Simulation summary

transition-state theory on ωB97M-V//r²SCAN+rVV10 predicts that the reaction O-H* + HfCl4 → O-HfCl3* + HCl at a full inhibitor layer of isopropanol (bound by iPrOH + OH* → C3H7O* + H2O; 5.0 per nm²) on amorphous HfO2 surface bearing 6.7 OH groups per nm² (lateral cell area 1.19 nm², under 10 Pa of gas) (remark: not checked against measurements; from a constrained structure, not a true saddle; includes a rearrangement of the surface; one patch of a glass that a learned potential made; other bonds change too; with estimated vibrations) has a log10 of the net turnover frequency in s⁻¹ at 150 °C, neglecting competing reactions of -21.9, a log10 of the net turnover frequency in s⁻¹ at 250 °C, neglecting competing reactions of -18.0 and a log10 of the net turnover frequency in s⁻¹ at 350 °C, neglecting competing reactions of -15.3.